With r2SCAN meta-GGA, we obtain for the (110) cubic MoAl surface [Fd3̄m] (8.7 Å film) a surface energy of 2.21 J/m2.

With HSE06 hybrid DFT, we obtain for the (110) cubic BeCu surface [Pm3̄m] (9.4 Å film) (remark: doubtful: it includes the strain energy of another functional's geometry) a surface energy of 1.85 J/m2.

With HSE12s, we obtain for the (010) monoclinic AgMnO₄ surface [P2₁/c] (8.3 Å film) (remark: doubtful: it includes the strain energy of another functional's geometry) a surface energy of 0.10 J/m2.

Calculations on the (100) orthorhombic CoPt₂Cu₄ surface [Immm] (4.0 Å film) with r2SCAN+rVV10 (remark: doubtful: it includes the strain energy of another functional's geometry) yield a surface energy of 2.28 J/m2.

With r2SCAN meta-GGA, we obtain for the (010) orthorhombic Mn₆Co₅Ga surface [Cmmm] (18.1 Å film) a surface energy of 2.46 J/m2.

Calculations on the (110) cubic IrRhZnAl surface [F4̄3m] (8.4 Å film) with DFT (PBEsol) yield a surface energy of 2.29 J/m2.

With r2SCAN meta-GGA, we obtain for the (100) tetragonal Fe₄RhPd₄ surface [I4/mmm] (7.9 Å film) a surface energy of 2.01 J/m2.

Calculations on the (110) cubic SrCaSn surface [F4̄3m] (10.9 Å film) with WC (remark: doubtful: it includes the strain energy of another functional's geometry) yield a surface energy of 0.59 J/m2.

Calculations on the (100) surface of SrCaSb [I4/mmm] (4.8 Å film) with MACE-MPA-0 (machine-learned potential) yield a surface energy of 0.42 J/m2.

With MS1, we obtain for the (112̄0) rhombohedral InAl₄AsSb₄ surface [R3m] (4.3 Å film) (remark: doubtful: it includes the strain energy of another functional's geometry) a surface energy of 0.48 J/m2.

With r2SCAN meta-GGA, we obtain for the (100) surface of Cs2MoOF5 [I4mm] (12.9 Å film) a surface energy of 0.14 J/m2.

Calculations on the (001) monoclinic SrRuPb₂O₆ surface [P2₁/c] (8.3 Å film) with r2SCAN meta-GGA (remark: doubtful: it includes the strain energy of another functional's geometry) yield a surface energy of 0.71 J/m2.